Calculated properties

Crystal; Symmetry; Method; Result
RbGeSbS4; P21/c; r²SCAN+rVV10; "Rb 4p electron count per atom (filled states) 6.0; occupied Rb 4p band center relative to the valence band maximum -10.19 eV; Ge 4s electron count per atom (filled states) 1.2; occupied Ge 4s band center relative to the valence band maximum -10.02 eV; Ge 4p electron count per atom (filled states) 2.2; Sb 5s electron count per atom (filled states) 1.9"
La2Pd4Ga5; Fmmm; r²SCAN; "La 5d electron count per atom (filled states) 2.1; lanthanum 5d band centre (filled states only, Fermi level at zero) -2.41 eV; La 4f electron count per atom (filled states) 0.2; lanthanum 4f band centre (filled states only, Fermi level at zero) -2.04 eV; Pd 4d electron count per atom (filled states) 9.2; palladium 4d band centre (filled states only, Fermi level at zero) -3.42 eV"
VTl2Cl5; P4/mmm; r²SCAN+U+rVV10; "Tl 6s electron count per atom (filled states) 2.0; occupied Tl 6s band center relative to the valence band maximum -3.34 eV; Tl 6p electron count per atom (filled states) 0.7; V 3d electron count per atom (filled states) 3.4; occupied V 3d band center relative to the valence band maximum -1.86 eV; Cl 3p electron count per atom (filled states) 5.4"
C10H20N2O3; P1; r²SCAN+rVV10; "C 2p electron count per atom (filled states) 2.8; occupied C 2p band center relative to the valence band maximum -4.43 eV; H 1s electron count per atom (filled states) 0.7; occupied H 1s band center relative to the valence band maximum -4.96 eV; O 2p electron count per atom (filled states) 4.6; occupied O 2p band center relative to the valence band maximum -2.94 eV"
Ba3Zn2Sb4; C2/m; r²SCAN+rVV10; "Sb 5p electron count per atom (filled states) 4.5; antimony 5p band centre (filled states only, Fermi level at zero) -2.34 eV"
ZnCo2La5; I4/mcm; r²SCAN; "Zn 3d electron count per atom (filled states) 9.9; zinc 3d band centre (filled states only, Fermi level at zero) -7.08 eV"
Al4Y5; P21/c; r²SCAN; "Y 4d electron count per atom (filled states) 1.9; yttrium 4d band centre (filled states only, Fermi level at zero) -1.33 eV; Al 3p electron count per atom (filled states) 2.5; aluminum 3p band centre (filled states only, Fermi level at zero) -1.43 eV"
CdAgBr4; P2/m; r²SCAN+rVV10; "Ag 4d electron count per atom (filled states) 9.6; occupied Ag 4d band center relative to the valence band maximum -3.32 eV; Cd 4d electron count per atom (filled states) 10; occupied Cd 4d band center relative to the valence band maximum -7.44 eV; Br 4p electron count per atom (filled states) 5.5; occupied Br 4p band center relative to the valence band maximum -2.02 eV"